Computed values

Q: What does LAK on r²SCAN geometries give for an O atom (bonded to 3 In at 2.14 to 2.18 Å) in a-InZnO (In:Zn = 2:1) (undefected host, quenched structure no. 7) (remark: such values missed their lab check; a learned potential made the glass)?
A: The NQCC C_Q for ¹⁷O is 3.95 MHz.

Task: estimate the PBEsol result for C-substituted m-phase Hf0.5Zr0.5O2 (P21/c) with an anion-site C fraction of 1.56% and a compensating O-vacancy fraction of 1.56% (zero pressure, one Hf16Zr16CO62 SQS).
Answer: mean static dielectric constant at fixed strain 19.4, lowest principal clamped static permittivity ε^S 16.4, intermediate principal low-frequency dielectric constant at constant strain, ionic plus electronic 20.2 and largest eigenvalue of the static dielectric tensor at fixed strain 21.5